DFT results

## CeFeSi (space group P4/nmm), (100) surface, 6.0 Å film
PBEsol results
mean nearest-neighbour distance: 2.423 Å
distance between the top and bottom atomic planes of the slab: 4.377 Å
separation of the closest pair of atoms: 2.288 Å

## L12 HfAl3 (space group Pm-3m), (111) surface, 11.7 Å film
PBEsol results
mean nearest-neighbour distance: 2.817 Å
distance between the top and bottom atomic planes of the slab: 9.777 Å
separation of the closest pair of atoms: 2.760 Å